When adsorbed BH₃ on bare Mo(110) (coverage 0.89 × 10¹⁴ cm⁻², molecular state) is calculated with RPBE, the length of the shortest adsorbate-to-surface B-Mo bond is 2.31 Å.